First-principles data

| Formula | Case | Theory | Result |
|---|---|---|---|
| fourth intermediate in the aqueous cleavage of the Si-N bond of Si(NH2)2F-NHSiH3 (a cluster model of silicon nitride) by HF with HCl | 3 further explicit waters, etchant at 1 mol/L, its parts already together, associative path; at this point: adduct | ωB97M-V/SMD//B3LYP-D4 | Si(central)–N(leaving) Wiberg index 0.48; q_IAO(central Si) 1.86 e; leaving N atom charge (IAO) -0.95 e; Wiberg bond index (WBI) for the new Si-O bond 0.60 |
| third intermediate in the aqueous cleavage of the Si-N bond of SiF3-N(SiH3)2 (a cluster model of silicon nitride) by HF with H3PO4 | 3 further explicit waters, etchant at 1 mol/L, its parts already together, associative path; at this point: adduct | ωB97M-V/SMD//B3LYP-D4 | Si(central)–N(leaving) Wiberg index 0.43; q_IAO(central Si) 1.96 e; leaving N atom charge (IAO) -1.09 e; Wiberg bond index (WBI) for the new Si-O bond 0.45 |
| fifth intermediate in the aqueous cleavage of the Si-N bond of Si(NH2)3-N(SiH3)2 (a cluster model of silicon nitride) by water (helped by H3PO4) | 3 further explicit waters, etchant at 1 mol/L, associative path; at this point: adduct | ωB97M-V/SMD//B3LYP-D4 | Si(central)–N(leaving) Wiberg index 0.45; q_IAO(central Si) 1.72 e; leaving N atom charge (IAO) -1.10 e |
| the fourth intermediate in the aqueous cleavage of the Si-N bond of SiF3-N(SiH3)2 (a cluster model of silicon nitride) by water (helped by H2PO4⁻) | 3 further explicit waters, etchant at 1 mol/L, associative path; at this point: adduct | ωB97M-V/SMD//B3LYP-D4 | Si(central)–N(leaving) Wiberg index 0.42; q_IAO(central Si) 1.99 e; leaving N atom charge (IAO) -1.11 e; Wiberg bond index (WBI) for the new Si-O bond 0.75 |
| TS2 of Si-N scission by HF(aq) (silicon nitride modeled as the cluster Si(NH2)2F-NHSiH3) | 6 further explicit waters, etchant at 1 mol/L, associative path; at this point: Si-O forms | ωB97M-V/SMD//B3LYP-D4 | Si(central)–N(leaving) Wiberg index 0.70; q_IAO(central Si) 1.85 e; leaving N atom charge (IAO) -1.21 e; bond order (Wiberg) of the nascent Si–O bond 0.15 |
| second intermediate that forms as water, with the help of H2SO4, splits the Si–N bond of the silicon nitride model cluster SiF3-NHSiH3 in aqueous solution | 3 further explicit waters, etchant at 1 mol/L, its parts already together, associative path; at this point: adduct | ωB97M-V/SMD//B3LYP-D4 | Si(central)–N(leaving) Wiberg index 0.57; q_IAO(central Si) 2.03 e; leaving N atom charge (IAO) -0.98 e; Wiberg bond index (WBI) for the new Si-O bond 0.48 |
| the second transition state in the aqueous cleavage of the Si-N bond of Si(OSiH3)2(NH2)-NHSiH3 (a cluster model of silicon oxynitride) by water (helped by H3PO4) | 3 further explicit waters, etchant at 1 mol/L, associative path; at this point: H transfer | ωB97M-V/SMD//B3LYP-D4 | Si(central)–N(leaving) Wiberg index 0.63; q_IAO(central Si) 1.82 e; leaving N atom charge (IAO) -1.06 e |
| fifth intermediate in the aqueous cleavage of the Si-N bond of Si(NH2)3-NHSiF3 (a cluster model of silicon nitride) by water (helped by H3PO4) | 3 further explicit waters, etchant at 1 mol/L, associative path; at this point: adduct | ωB97M-V/SMD//B3LYP-D4 | Si(central)–N(leaving) Wiberg index 0.37; q_IAO(central Si) 1.74 e; leaving N atom charge (IAO) -0.99 e; Wiberg bond index (WBI) for the new Si-O bond 0.69 |